DFT results

When the LuSc₂N (10-10) surface (P6₃/mmc) is calculated with r2SCAN, the workfunction is 3.07 eV.